Computed values

* 4H-silicon carbide, Mg_{Si}-Si_{C} pair, 4H polytype, charge +1, spin 1/2, on the hexagonal site of Si and the quasi-cubic site of C, about Cs symmetry, nucleus: Si with 3 Si at 2.30 to 2.47 Å, 2 C at 2.31 to 2.33 Å and 1 Mg at 2.46 Å, part of the defect and with the most spin: HSE06 (remark: this charge is never the stable one; the isotropic part lacks core polarization) principal ²⁹Si hyperfine value (smallest in size) 13.8 MHz, principal ²⁹Si hyperfine value (middle in size) 79.4 MHz, principal ²⁹Si hyperfine value (largest in size) 81.3 MHz
* amorphous ternary oxide containing indium and zinc in a mole ratio of 1 to 2, Zn atom (bonded to 4 O at 1.92 to 2.07 Å) (the lower in coupling of 2 such), quenched, defect-free, sample ID 4: r2SCAN (remark: such values missed their lab check; a learned potential made the glass) quadrupole coupling C_Q of ⁶⁷Zn -22.2 MHz, field-gradient asymmetry η 0.50